{"formula": "Ca2MgGeO", "sg": "Imma", "xc": "DFT (r2SCAN)", "mean atomic volume [Å³/atom]": 19}
{"formula": "Te", "sg": "R-3m", "case": "(0001) surface", "xc": "r2SCAN+D4", "E_surf [J/m²]": 0.3}
{"formula": "La1 O6 Ra2 Sb1", "sg": "Fm-3m", "xc": "hybrid DFT (HSE06)", "calculated band gap [eV]": 5.5}
{"formula": "Nb10 O19 Ra5", "sg": "I4/mmm", "case": "(001) facet", "xc": "DFT (r2SCAN)", "work function φ [eV]": 2.1}
{"formula": "O3 W1", "sg": "P-42_1m", "xc": "r2SCAN+U", "modulus of rigidity (G) [GPa]": 75, "modulus of elasticity in tension [GPa]": 191}
{"formula": "6H-Ba3CeIr2O9", "xc": "hybrid DFT (HSE06)", "calculated band gap [eV]": 1.4}
{"formula": "Hf3 N4", "sg": "C2/m", "xc": "DFT (r2SCAN)", "mass density [g cm⁻³]": 10.69, "energy relative to the most stable decomposition products [meV atom⁻¹]": -86, "cohesive energy (E_coh) [eV per atom]": 7.34, "experiment": "Hf3 N4 (cubic (c-Hf3 N4), I-43d): density 13.06 g/cm³"}
{"formula": "Lu1 N3 W1", "sg": "C2/c", "xc": "DFT (LDA)", "effective static dielectric constant seen by a point charge": 15.1}